First-principles data

MgB2O4 (P21/c)
functional: r²SCAN
density: 2.81 g/cm³
cohesive energy: 6.35 eV/atom

RbLiCu2S3 (Ama2)
functional: r²SCAN
density: 3.75 g/cm³
cohesive energy: 3.50 eV/atom
states at Fermi level: 0.518 per eV per atom

Tl2SBr6 (Fm-3m)
functional: r2SCAN+rVV10
density: 5.84 g/cm³
energy above competing phases: 68 meV/atom
cohesive energy: 2.30 eV/atom

Ni2CoFe (P4/mmm)
functional: r²SCAN
density: 8.87 g/cm³
energy above competing phases: 23 meV/atom
cohesive energy: 4.78 eV/atom
states at Fermi level: 0.59 per eV per atom

GaCuLaBaO5 (Fmm2)
functional: r²SCAN
density: 6.64 g/cm³
cohesive energy: 5.35 eV/atom

NiBa9 (P1)
functional: GGA-PBEsol
density: 4.05 g/cm³
states at Fermi level: 0.99 per eV per atom

Zr2Cu6P5 (R-3m)
functional: r²SCAN
density: 6.13 g/cm³
energy above competing phases: 4 meV/atom
cohesive energy: 4.60 eV/atom
states at Fermi level: 0.17 per eV per atom

CrMo (Pm-3m)
functional: GGA-PBE
density: 8.95 g/cm³
cohesive energy: 5.15 eV/atom
states at Fermi level: 0.66 per eV per atom

HgSr2F6 (P-62m)
functional: r2SCAN+rVV10
density: 6.61 g/cm³
cohesive energy: 4.49 eV/atom

LaTa2Si2C (P4/mmm)
functional: r²SCAN
density: 8.96 g/cm³
energy above competing phases: 64 meV/atom
cohesive energy: 6.79 eV/atom
states at Fermi level: 0.54 per eV per atom

Cr4ZrAs2 (P42/mnm)
functional: r²SCAN
density: 6.75 g/cm³
energy above competing phases: 173 meV/atom
cohesive energy: 3.95 eV/atom
states at Fermi level: 0.44 per eV per atom

Ni2Cs4O5 (C2/m)
functional: r²SCAN
density: 4.55 g/cm³
cohesive energy: 3.66 eV/atom

LaK2IO6 (Fm-3m)
functional: GGA-PBE
density: 4.64 g/cm³
cohesive energy: 4.27 eV/atom

CaMo2O7 (P-1)
functional: r²SCAN
density: 4.42 g/cm³
cohesive energy: 5.73 eV/atom

ordered Ga0.8Al0.2As (I-4)
functional: r²SCAN
density: 4.96 g/cm³
energy above competing phases: 2 meV/atom
cohesive energy: 3.42 eV/atom

AlSe (P63/mmc)
functional: r2SCAN+rVV10
density: 3.51 g/cm³
cohesive energy: 4.04 eV/atom

CrF3 (Pm-3m)
functional: GGA-PBE
density: 3.22 g/cm³
energy above competing phases: 19 meV/atom
cohesive energy: 4.53 eV/atom
experiment: CrF3 (R-3c): cohesive energy = 4.35 eV per atom (heats of formation); CrF3 (rhombohedral, R-3c): density = 3.8 g/cm³

Cu2MgLiP2 (P-3m1)
functional: GGA-PBE
density: 4.26 g/cm³
energy above competing phases: 71 meV/atom
cohesive energy: 3.23 eV/atom
states at Fermi level: 0.53 per eV per atom

FeTlCl3 (Cmmm)
functional: r2SCAN+U+rVV10
density: 5.13 g/cm³
energy above competing phases: 28 meV/atom

Cu2BaAs2 (I4/mmm)
functional: GGA-PBE
density: 6.57 g/cm³
energy above competing phases: 2 meV/atom
cohesive energy: 3.50 eV/atom
states at Fermi level: 0.48 per eV per atom

Mo2KBr7 (Cmcm)
functional: r2SCAN+rVV10
density: 4.53 g/cm³
energy above competing phases: 25 meV/atom
cohesive energy: 3.33 eV/atom

V3Rb2Cs2F10 (I4/mmm)
functional: r2SCAN+U
density: 4.64 g/cm³
energy above competing phases: 17 meV/atom

ferberite (FeWO4) (P2/c)
functional: r²SCAN
density: 7.62 g/cm³
experiment: density = 7.51 g/cm³ (ferberite)

CoWO4·H2O (P-1)
functional: r2SCAN+U
density: 5.06 g/cm³
energy above competing phases: 40 meV/atom

MnS3 (Pnnm)
functional: GGA-PBE
density: 3.75 g/cm³
energy above competing phases: 81 meV/atom
cohesive energy: 3.62 eV/atom
states at Fermi level: 0.21 per eV per atom

Sn9Ce2As9 (R-3m)
functional: GGA-PBE
density: 6.41 g/cm³
energy above competing phases: 42 meV/atom
cohesive energy: 3.51 eV/atom
states at Fermi level: 0.93 per eV per atom

Pt2Co3Y (P6/mmm)
functional: r²SCAN
density: 11.61 g/cm³
cohesive energy: 5.34 eV/atom
states at Fermi level: 0.933 per eV per atom

Zr2B2Bi (P-6m2)
functional: r²SCAN
density: 8.75 g/cm³
energy above competing phases: 144 meV/atom
cohesive energy: 5.89 eV/atom
states at Fermi level: 0.39 per eV per atom

BiCsS2 (R-3m)
functional: r2SCAN+rVV10
density: 5.60 g/cm³
cohesive energy: 3.30 eV/atom

layered MnLi2O3 (C2/m)
functional: r2SCAN+U
density: 3.93 g/cm³
energy above competing phases: -82 meV/atom
experiment: density = 3.868 g/cm³ (monoclinic C/2m, powder, pycnometry)

ZrS2 (Pnma)
functional: r²SCAN
density: 4.73 g/cm³
cohesive energy: 5.50 eV/atom
experiment: ZrS2 (P-3m1): cohesive energy = 5.98 eV per atom (heats of formation); ZrS2 (hexagonal, P-3m1): density = 3.87 g/cm³

LuHoS3 (R32)
functional: r2SCAN+rVV10
density: 5.77 g/cm³